SrSiTeO6 [P-6c2] (on the lattice of BaSiTeO6) was studied in r2SCAN+D3(BJ)-ATM (remark: without LO-TO splitting), where its top optical phonon equals 798 cm⁻¹.
Within DFT-LDA, SnSeTe [P-3m1] (-3% biaxial strain in the (0001) plane) (remark: doubtful: it relaxed to a cell whose proportions differ from the given one's by over 8%; without LO-TO splitting) is found to have a top optical phonon of 233 cm⁻¹.
Within GGA-PBEsol, TiPt5P [P4/mmm] (remark: without LO-TO splitting) is found to have a top optical phonon of 355 cm⁻¹.
LaPtPdAu [Pmmm] was studied in GGA-PBEsol (remark: without LO-TO splitting), where its top optical phonon equals 160 cm⁻¹.
Within r2SCAN+D3(BJ)-ATM, SnC [P42/mnm] (remark: without LO-TO splitting) is found to have a top optical phonon of 702 cm⁻¹.
Within HSE06 hybrid DFT, Hf2Si [I4/mcm] (+2.4% biaxial strain in the (001) plane, other dimensions held) (remark: without LO-TO splitting) is found to have a top optical phonon of 321 cm⁻¹.
Within HSE06 hybrid DFT, HgPbS2 [P-4m2] (at 1.5 GPa) (remark: without LO-TO splitting) is found to have a top optical phonon of 266 cm⁻¹.
Within r2SCAN meta-GGA, Cs2MoF5 [P4/mmm] (remark: not the ground state; without LO-TO splitting) is found to have a top optical phonon of 503 cm⁻¹.
Within PET-OMAD-S (machine-learned potential), Ga7P4As3 [R3m] (remark: without LO-TO splitting) is found to have a top optical phonon of 363 cm⁻¹.
TiPtNiZn [I-4m2] was studied in HSE06 hybrid DFT (remark: without LO-TO splitting), where its top optical phonon equals 278 cm⁻¹.
Within r2SCAN meta-GGA, NbCo2Zn [Fm-3m] (remark: without LO-TO splitting) is found to have a top optical phonon of 234 cm⁻¹.
Within SevenNet-l3i5 (machine-learned potential), GeZr2O6 [Cm] (remark: without LO-TO splitting) is found to have a top optical phonon of 730 cm⁻¹.
modified-fluorite RuO2 was studied in r2SCAN meta-GGA (remark: without LO-TO splitting), where its top optical phonon equals 616 cm⁻¹. Experiment gives RuO2 (rutile, P42/mnm) a highest zone-centre phonon of 716 cm⁻¹ (single crystal, B2g, highest of Raman-active modes only, Raman scattering).
Within AM05, CrAl4 [Im-3m] (remark: without LO-TO splitting) is found to have a top optical phonon of 431 cm⁻¹.
Within GFN1-xTB (tight binding), InGa2BP4 [R3m] (+0.5% biaxial strain in the (0001) plane) (remark: without LO-TO splitting) is found to have a top optical phonon of 648 cm⁻¹.
TiSiC2 [P3m1] (at 9 GPa) was studied in GGA-PBEsol (remark: without LO-TO splitting), where its top optical phonon equals 773 cm⁻¹.